{"compound": "(010) TiAl surface", "space_group": "Pmma", "system": "13.5 Å thick film", "method": "AM05", "density of states within about 0.2 eV of the Fermi level [states/eV per atom]": 1.111}
{"compound": "Na₆CdGe₂", "space_group": "C2/m", "method": "r2SCAN+SOC", "density of states within about 0.4 eV of the Fermi level [states/eV per atom]": 0.126}
{"compound": "SrSc4Ni5", "space_group": "P4/mmm", "system": "(110) surface, 6.8 Å film", "method": "HSE06 hybrid DFT", "calculated band gap [eV]": 0.0}
{"compound": "InGaP₂", "space_group": "P-4m2", "method": "GW (G0W0@r2SCAN)", "calculated widest gap near the Fermi level [eV]": 1.830, "calculated gap between filled and empty levels [eV]": 1.830, "experiment": "Ga0.5In0.5P (alloy, F-43m): band gap 1.9 eV (298 K, direct, random alloy (disordered Ga/In))"}
{"compound": "Co₂PtAl₃", "space_group": "P4/mmm", "method": "MACE-MPA-0 (machine-learned potential)", "remark": "doubtful: it relaxed to a cell whose proportions differ from the given one's by over 8%", "bulk modulus [GPa]": 194}
{"compound": "Zr2Ti3NbN6", "space_group": "P3m1", "system": "Sn substituting for Zr (site 1 of 2), 1 in 8", "method": "DFT-LDA", "remark": "doubtful: it includes the strain energy of another functional's geometry", "substitution energy [eV]": 6.8}
{"compound": "(110) Ba₂Al surface", "space_group": "C2/m", "system": "8.8 Å thick film", "method": "r2SCAN+rVV10", "remark": "doubtful: it includes the strain energy of another functional's geometry", "surface energy [J/m²]": 0.4}
{"compound": "Ti3VN4", "space_group": "Pm-3m", "method": "r2SCAN meta-GGA", "volume [Å³ per atom]": 9}
{"compound": "CsHg₂TlSe₄", "space_group": "I222", "method": "DFT (PBEsol)", "formation energy [eV per atom]": -0.4}
{"compound": "KSbF6", "space_group": "Fm-3m", "system": "(001) surface, 4.5 Å film", "method": "PBEsol+D3(BJ)", "surface energy [J/m²]": 0.2}
{"compound": "Ru3PtNi3Ge4", "space_group": "P3m1", "system": "neutral Pt-on-Ni antisite (site 2 of 3), 33-atom cell", "method": "r2SCAN meta-GGA", "mean outward shift of the defect site's first shell of neighbours [Å]": 0.083, "largest shift of a host atom [Å]": 0.158}
{"compound": "Cd₃ZnS₄", "space_group": "Pm", "method": "HSE06 hybrid DFT", "calculated widest gap near the Fermi level [eV]": 2.274, "calculated gap between filled and empty levels [eV]": 2.274}
{"compound": "SrP3", "space_group": "C2/m", "method": "DFT (PBEsol)", "calculated band gap [eV]": 0.0}
{"compound": "TaMoSe4", "space_group": "Cm", "system": "sheet, 2 layers", "method": "HSE12s+SOC", "remark": "doubtful: this k-mesh is coarse for a metal", "ionization energy [eV]": 5.6}
{"compound": "Hf₂Zr₂TaS₁₀", "space_group": "P-3m1", "system": "neutral Zr monovacancy, 45-atom cell, chemical potentials of the pure elements", "method": "SevenNet-0 (machine-learned potential)", "remark": "doubtful: it includes the strain energy of another functional's geometry", "formation energy [eV]": 8.5}
{"compound": "Ge7C", "space_group": "Pmm2", "method": "HSE06 hybrid DFT", "density of states within about 0.4 eV of the Fermi level [states/eV per atom]": 0.037}
{"compound": "Cu₂AsO₄", "space_group": "I4₁/amd", "method": "HSE06 hybrid DFT", "density of states within about 0.4 eV of the Fermi level [states/eV per atom]": 0.245, "spin polarisation near the Fermi level [%]": -99.71, "largest spin moment on one atom [μB]": 0.406}
{"compound": "MgCr₅Te₆Se₂", "space_group": "R3m", "method": "PBEsol+DMFT", "calculated band gap [eV]": 0.0}
{"compound": "(010) LaBiO₃ surface", "space_group": "P2₁/c", "system": "6.3 Å thick film", "method": "HSE06 hybrid DFT", "calculated band gap [eV]": 3.8}
{"compound": "Hf₆PtBi", "space_group": "Pm-3", "system": "neutral Bi monovacancy, 32-atom cell, chemical potentials of the pure elements", "method": "WC", "remark": "doubtful: it includes the strain energy of another functional's geometry", "formation energy [eV]": 3.5}
{"compound": "Sc₂AgGa", "space_group": "P4/mmm", "method": "DFT-LDA", "remark": "doubtful: it includes the strain energy of another functional's geometry", "formation energy [eV per atom]": -0.5}
{"compound": "Sc₄Ir₇Ge₆", "space_group": "Im-3m", "system": "substitutional W on the Sc site, 1 out of 8", "method": "r2SCAN meta-GGA", "density of states within about 0.4 eV of the Fermi level [states/eV per atom]": 0.415}
{"compound": "Li2MgTiO4", "space_group": "I-4m2", "system": "(100) surface, 6.0 Å film", "method": "DFT (PBEsol)", "surface energy [J/m²]": 0.9}
{"compound": "Zr₆AuSn", "space_group": "Pm-3", "system": "substitutional Ga on the Sn site, 1 out of 4", "method": "HSE06 hybrid DFT", "substitution energy [eV]": 0.4}
{"compound": "(100) CeCuOTe surface", "space_group": "P4/nmm", "system": "8.1 Å thick film", "method": "PBEsol+SOC", "surface energy [J/m²]": 0.7}
{"compound": "Fe₂Ir₅Ni₂", "space_group": "C2/m", "method": "DFT (PBEsol)", "remark": "not the ground state", "calculated band gap [eV]": 0.0}
{"compound": "(100) MgAuZn₂ surface", "space_group": "I4/mmm", "system": "10.1 Å thick film", "method": "HSE06 hybrid DFT", "work function [eV]": 4.2}
{"compound": "Y3Sc3In2N8", "space_group": "Pm", "system": "neutral Sc interstitial, 32-atom cell, from the pure elements", "method": "HSE06 hybrid DFT", "remark": "doubtful: it includes the strain energy of another functional's geometry", "formation energy [eV]": 5.2}
{"compound": "Cu₇Al", "space_group": "Fm-3m", "system": "neutral Al on the Cu site (next to 2 Al and 10 Cu), supercell of 32 atoms", "method": "MS-B86bl", "density of states within about 0.4 eV of the Fermi level [states/eV per atom]": 0.296}
{"compound": "LiNi₂IO₆", "space_group": "R3", "system": "neutral Ni monovacancy (site 1 of 2), supercell of 40 atoms", "method": "r2SCAN meta-GGA", "mean outward shift of the defect site's first shell of neighbours [Å]": 0.095, "largest shift of a host atom [Å]": 0.381}
{"compound": "AlHfNbO₆", "space_group": "P4₂nm", "system": "neutral Nb monovacancy, supercell of 36 atoms", "method": "DFT (PBEsol)", "calculated gap between filled and empty levels [eV]": 0.000}
{"compound": "Bi₂Sb₄Se₃Te₆", "space_group": "Cm", "system": "ultrathin sheet, 2L", "method": "rVV10", "electron effective mass [electron masses]": 0.08}